{"compound": "amorphous In-Ga-O with In:Ga = 3:1", "system": "Ga atom (bonded to 4 O; 3.00 Å from the defect) at an O vacancy (charge 0; the missing O was bonded to 2 In and 1 Ga; nearest metals Ga at 1.6 Å, In at 2.2 Å, In at 2.6 Å, Ga at 3.0 Å and In at 3.6 Å)", "method": "HSE06 on r2SCAN geometries", "remark": "such values missed their lab check; a learned potential made the glass; the sign means little, as η is near 1", "quadrupole coupling C_Q of ⁷¹Ga [MHz]": 11.3}
{"compound": "amorphous In-Ga-Zn-O (In:Ga:Zn = 1:1:4)", "system": "O atom (bonded to 1 Ga and 2 Zn; 3.66 Å from the defect) at an O vacancy (charge +2; the missing O was bonded to 1 In and 3 Zn; nearest metals Zn at 1.9 Å, Zn at 2.1 Å, In at 2.2 Å, Zn at 2.5 Å and Zn at 3.6 Å)", "method": "r2SCAN", "remark": "such values missed their lab check; a learned potential made the glass; the sign means little, as η is near 1", "quadrupole coupling C_Q of ¹⁷O [MHz]": 4.83, "field-gradient asymmetry η": 0.93}
{"compound": "pristine CoSi2(111) terminated by a complete Si–Co–Si triple layer", "system": "O atom (in C2CoNO3; bonded to C; one of 2 alike) of reacted Co(CO)3(NO) (split into C2CoNO3 (on Co and Si) and CO (on Co)), coverage 0.91 per nm²", "method": "RPBE ΔSCF on r2SCAN+rVV10 geometries", "remark": "not checked against measurements; other products may be lower", "core-level O 1s binding-energy shift (relative to O bonded to C in gaseous Co(CO)3(NO), after adding the adsorbate-free surface's work function) [eV]": -2.18}
{"compound": "short-circuited V(001)/BaTiO3(001)/V(001) capacitor with a tetragonal P4mm film", "system": "17 cation planes thick, ending in TiO2, bcc V strained to fit the film, abrupt single-domain model, planes counted from the interface that the polarization points away from", "method": "r2SCAN+rVV10", "remark": "not checked against measurements; the electrode is strained by up to 5.9%", "out-of-plane polar cation-anion offset in cation plane 13 [Å]": 0.12, "out-of-plane polar cation-anion offset in cation plane 14 [Å]": 0.09, "out-of-plane polar cation-anion offset in cation plane 15 [Å]": 0.09, "out-of-plane polar cation-anion offset in cation plane 16 [Å]": 0.07, "out-of-plane polar cation-anion offset in cation plane 17 [Å]": 0.00}